Calculated properties

[transition-state theory on r2SCAN+rVV10] amorphous Al2O3 with 7.2×10¹⁴ OH/cm², reaction O-[C3H9Si]* + MoCl5 → O-MoCl4* + [C3H9Si]Cl at a full inhibitor layer of (dimethylamino)trimethylsilane (bound by SiMe3(NMe2) + H* → SiC3H9* + C2H7N; 2.7 per nm²), less one molecule per cell,, cell footprint 1.11 nm², gas pressure set to 10 Pa (remark: not checked against measurements; one patch of a glass that a learned potential made; the slab has a lower form; with estimated vibrations): log10 of the net rate per site in s⁻¹, ignoring competing reactions (250 °C) = -3.0, log10 of the net rate per site in s⁻¹, ignoring competing reactions (400 °C) = -1.5, log10 of the net rate per site in s⁻¹, ignoring competing reactions (550 °C) = -1.2
[transition-state theory on rev-vdW-DF2//r2SCAN+rVV10] amorphous SiO2 with 4.1×10¹⁴ OH/cm², reaction C6H15OSi* + H* → C6H16OSi at a full inhibitor layer of butyl(dimethylamino)dimethylsilane (bound by SiMe2(nBu)(NMe2) + H* → SiC6H15* + C2H7N; 2.1 per nm²), cell footprint 1.45 nm² (remark: r2SCAN+rVV10 missed its lab check on layers' densities and losses; a higher saddle may lie on the way; an unconfirmed saddle; one patch of a glass that a learned potential made; the saddle covers only part of the step; the slab has a lower form; with estimated vibrations): log10 of the net rate per site in s⁻¹, ignoring competing reactions (150 °C) = -11.2, log10 of the net rate per site in s⁻¹, ignoring competing reactions (250 °C) = -5.3, log10 of the net rate per site in s⁻¹, ignoring competing reactions (350 °C) = -1.9, log10 of the net rate per site in s⁻¹, ignoring competing reactions (450 °C) = 0.3
[transition-state theory on optB88-vdW//r2SCAN+rVV10] clean ruthenium (0001) surface, reaction AlCl3 → AlCl2* + Cl*, cell footprint 1.01 nm², gas pressure set to 10 Pa (remark: r2SCAN+rVV10 missed its lab check on sticking probabilities; the product can fall back, so it assumes a further step that takes 1 s): log10 of the net rate per site in s⁻¹, ignoring competing reactions (150 °C) = 2.3, log10 of the net rate per site in s⁻¹, ignoring competing reactions (250 °C) = 1.9, log10 of the net rate per site in s⁻¹, ignoring competing reactions (350 °C) = 1.6, log10 of the net rate per site in s⁻¹, ignoring competing reactions (450 °C) = 1.3
[transition-state theory on rev-vdW-DF2//r2SCAN+rVV10] amorphous HfO2 with 6.7×10¹⁴ OH/cm², reaction AlMe3 → AlMe2* + Me* (AlMe3 = trimethylaluminium), cell footprint 1.19 nm², gas pressure set to 10 Pa (remark: this method missed its lab check on sticking probabilities; one patch of a glass that a learned potential made; the product can fall back, so it assumes a further step that takes 1 s; with estimated vibrations): log10 of the net rate per site in s⁻¹, ignoring competing reactions (150 °C) = 0.3, log10 of the net rate per site in s⁻¹, ignoring competing reactions (250 °C) = -2.3, log10 of the net rate per site in s⁻¹, ignoring competing reactions (350 °C) = -4.4, log10 of the net rate per site in s⁻¹, ignoring competing reactions (450 °C) = -5.9
[transition-state theory on optB88-vdW//r2SCAN+rVV10] amorphous TiO2 with 4.1×10¹⁴ OH/cm², reaction O-H* + Ru(EtCp)2 → O-Ru(EtCp)* + EtCpH (Ru(EtCp)2 = bis(ethylcyclopentadienyl)ruthenium), cell footprint 1.46 nm², gas pressure set to 10 Pa (remark: r2SCAN+rVV10 missed its lab check on sticking probabilities; one patch of a glass that a learned potential made): log10 of the net rate per site in s⁻¹, ignoring competing reactions (150 °C) = -9.7, log10 of the net rate per site in s⁻¹, ignoring competing reactions (250 °C) = -5.4, log10 of the net rate per site in s⁻¹, ignoring competing reactions (350 °C) = -3.9, log10 of the net rate per site in s⁻¹, ignoring competing reactions (450 °C) = -3.0
[transition-state theory on optB88-vdW//r2SCAN+rVV10] amorphous Ta2O5 with 4.7×10¹⁴ OH/cm², reaction O-H* + MoO2Cl2 → O-MoO2Cl* + HCl at a full inhibitor layer of (dimethylamino)trimethylsilane (bound by SiMe3(NMe2) + H* → SiC3H9* + C2H7N; 3.9 per nm²), less one molecule per cell,, cell footprint 1.27 nm², gas pressure set to 10 Pa (remark: not checked against measurements; one patch of a glass that a learned potential made; the slab has a lower form; with estimated vibrations): log10 of the net rate per site in s⁻¹, ignoring competing reactions (250 °C) = -0.6, log10 of the net rate per site in s⁻¹, ignoring competing reactions (400 °C) = -0.5, log10 of the net rate per site in s⁻¹, ignoring competing reactions (550 °C) = -0.5
[transition-state theory on r2SCAN+rVV10] amorphous Si3N4 with 4.3 NH2 and 4.3 NH per 100 Å² of surface, reaction [C2H4S2]H* + MoO2Cl2 → [C2H4S2]MoO2Cl* + HCl at a full inhibitor layer of 1,2-ethanedithiol (bound by ethanedithiol + NH2* → C2H5S2* + NH3; 3.4 per nm²), less one molecule per cell,, cell footprint 1.16 nm², gas pressure set to 10 Pa (remark: not checked against measurements; its edge-sharing tetrahedra may be unusually reactive; one patch of a glass that a learned potential made; the reference layer relaxed to a lower form; the slab has a lower form; with estimated vibrations): log10 of the net rate per site in s⁻¹, ignoring competing reactions (250 °C) = -1.7, log10 of the net rate per site in s⁻¹, ignoring competing reactions (400 °C) = -1.4, log10 of the net rate per site in s⁻¹, ignoring competing reactions (550 °C) = -1.2
[transition-state theory on rev-vdW-DF2//r2SCAN+rVV10] bare TiN(100), reaction Ru(tmm)(CO)3 → Ru(tmm)(CO)2* + CO* (Ru(tmm)(CO)3 = tricarbonyl(trimethylenemethane)ruthenium) at a full inhibitor layer of benzenethiol (bound by PhSH → C6H5S* + ½ H2; 2.8 per nm²), 1.78 nm² cell, gas at 10 Pa (remark: not checked against measurements; a higher saddle may lie on the way; from a constrained structure, not a true saddle; its electronic state is in doubt; other bonds change too; the product can fall back, so it assumes a further step that takes 1 s; with estimated vibrations): log10 of the net rate per site in s⁻¹, ignoring competing reactions (150 °C) = -17.1, log10 of the net rate per site in s⁻¹, ignoring competing reactions (250 °C) = -16.4, log10 of the net rate per site in s⁻¹, ignoring competing reactions (350 °C) = -16.0
[transition-state theory on optB88-vdW//r2SCAN+rVV10] clean copper (111) surface, reaction MoCl5 → MoCl5* (between the inhibitors) at a full inhibitor layer of butanethiol (bound by BuSH → C4H9S* + ½ H2; 6.1 per nm²), less one molecule per cell,, cell footprint 1.48 nm², gas pressure set to 10 Pa (remark: not checked against measurements; each molecule is taken to wait as the bound ion; from a constrained structure, not a true saddle; the adsorbed precursor is ionized, so this holds only at about one per cell; the product can fall back, so it assumes a further step that takes 1 s; the top may be a constrained point on the way into the layer; with estimated vibrations): log10 of the net rate per site in s⁻¹, ignoring competing reactions (250 °C) = -3.9, log10 of the net rate per site in s⁻¹, ignoring competing reactions (400 °C) = -4.6, log10 of the net rate per site in s⁻¹, ignoring competing reactions (550 °C) = -6.2
[transition-state theory on r2SCAN+rVV10] OH-terminated a-MoO3 (4.1 OH/nm²) as a model for molybdenum native oxide, reaction [C6H6N]* + Hf(NMe2)4 → NMe2* + [C6H6N]Hf(NMe2)3 (Hf(NMe2)4 = tetrakis(dimethylamido)hafnium) at a full inhibitor layer of aniline (bound by aniline + OH* → C6H6N* + H2O; 2.7 per nm²), cell footprint 1.46 nm², gas pressure set to 10 Pa (remark: not checked against measurements; a structure isn't fully relaxed; an inhibitor lifts off the surface, over an unknown barrier; from a constrained structure, not a true saddle; its electronic state is in doubt; one patch of a glass that a learned potential made; with estimated vibrations): log10 of the net rate per site in s⁻¹, ignoring competing reactions (150 °C) = -6.3, log10 of the net rate per site in s⁻¹, ignoring competing reactions (250 °C) = -1.5, log10 of the net rate per site in s⁻¹, ignoring competing reactions (350 °C) = 0.0
[transition-state theory on r2SCAN+rVV10] bare cubic TaN(100), distorted, reaction HfI4 → HfI3* + I*, cell footprint 1.54 nm², gas pressure set to 10 Pa (remark: this method missed its lab check on sticking probabilities; a structure isn't fully relaxed; its electronic state is in doubt; the ideal slab's distortion is peculiar to this cell; the product can fall back, so it assumes a further step that takes 1 s; the product is barely a minimum): log10 of the net rate per site in s⁻¹, ignoring competing reactions (150 °C) = -7.1, log10 of the net rate per site in s⁻¹, ignoring competing reactions (250 °C) = -5.6, log10 of the net rate per site in s⁻¹, ignoring competing reactions (350 °C) = -4.6, log10 of the net rate per site in s⁻¹, ignoring competing reactions (450 °C) = -3.9
[transition-state theory on optB88-vdW//r2SCAN+rVV10] bare W(110), reaction [C7H5O]* + MoCl5 → Cl* + [C7H5O]MoCl4* at a full inhibitor layer of benzaldehyde (bound by benzaldehyde → C7H5O* + ½ H2; 2.0 per nm²), 1.48 nm² cell, gas at 10 Pa (remark: not checked against measurements; the product can fall back, so it assumes a further step that takes 1 s; with estimated vibrations): log10 of the net rate per site in s⁻¹, ignoring competing reactions (250 °C) = 1.1, log10 of the net rate per site in s⁻¹, ignoring competing reactions (400 °C) = 0.2, log10 of the net rate per site in s⁻¹, ignoring competing reactions (550 °C) = -2.3
[transition-state theory on rev-vdW-DF2//r2SCAN+rVV10] clean molybdenum (110) surface, reaction Mo(CO)6 → Mo(CO)5* + CO* at a full inhibitor layer of methanesulfonic acid (bound by MeSO3H → CH3SO3* + ½ H2; 5.9 per nm²), less one molecule per cell,, cell footprint 1.54 nm², gas pressure set to 10 Pa (remark: not checked against measurements; a by-product's leaving isn't counted; an unconfirmed saddle; the product can fall back, so it assumes a further step that takes 1 s; the reference layer relaxed to a lower form; with estimated vibrations): log10 of the net rate per site in s⁻¹, ignoring competing reactions (150 °C) = -18.5, log10 of the net rate per site in s⁻¹, ignoring competing reactions (250 °C) = -17.9, log10 of the net rate per site in s⁻¹, ignoring competing reactions (350 °C) = -17.4
[transition-state theory on r2SCAN+rVV10] H-passivated Si(100)-2×1 with each dimer atom bonded to one H, reaction Si-H* + SiMe3(NMe2) → Si-NMe2* + SiHMe3 (SiMe3(NMe2) = (dimethylamino)trimethylsilane), cell footprint 1.18 nm², gas pressure set to 10 Pa (remark: this method missed its lab check on sticking probabilities; with estimated vibrations): log10 of the net rate per site in s⁻¹, ignoring competing reactions (150 °C) = -14.8, log10 of the net rate per site in s⁻¹, ignoring competing reactions (250 °C) = -12.6, log10 of the net rate per site in s⁻¹, ignoring competing reactions (350 °C) = -11.0, log10 of the net rate per site in s⁻¹, ignoring competing reactions (450 °C) = -9.8
[transition-state theory on r2SCAN+rVV10] monoclinic ZrO2(-111), hydroxylated (4.5 bridging OH per nm²), reaction [C4H11O3P]* + Ru(tmm)(CO)3 → [C4H11O3P]Ru(tmm)(CO)2* + CO (Ru(tmm)(CO)3 = tricarbonyl(trimethylenemethane)ruthenium) at a full inhibitor layer of butylphosphonic acid (bound by BuPO3H2 + OH* → PC4H10O3* + H2O; 4.5 per nm²), less one molecule per cell,, cell footprint 1.33 nm², gas pressure set to 10 Pa (remark: not checked against measurements; from a constrained structure, not a true saddle; the reference layer relaxed to a lower form; with estimated vibrations): log10 of the net rate per site in s⁻¹, ignoring competing reactions (150 °C) = -23.0, log10 of the net rate per site in s⁻¹, ignoring competing reactions (250 °C) = -18.7, log10 of the net rate per site in s⁻¹, ignoring competing reactions (350 °C) = -15.7